First-principles data

Be3ZnS2Se2 (R3m) | mBJ | harmonic mean of the directional hole effective masses: 0.525 m_0